At the rMS-RPBEl level, tetragonal ordered Hg0.5Zn0.5S (space group I-42d, No. 122) shows a heat of formation of -0.37 eV/atom.
At the HSE06 level, the (100) surface plane of orthorhombic scandium bismuth oxide (ScBiO3) (space group Pnma, No. 62) (t_film = 8.8 Å) shows an E_vac − E_CBM of 2.89 eV.